Crystal, Method, Remark, Result
GdFeO3-type SrRuO₃(010) on tetragonal BaTiO₃(100), r2SCAN+rVV10, this method failed a lab check: work of separation, work of separation per unit area 2.92 J/m²
"cubic SrS(100) on orthorhombic ThS₂(001), coincidence cell 2", r2SCAN+rVV10, -, work of separation per unit area 0.791 J/m²; shortest interatomic distance across the interface 2.86 angstrom; dipole potential step across the interface -1.22 eV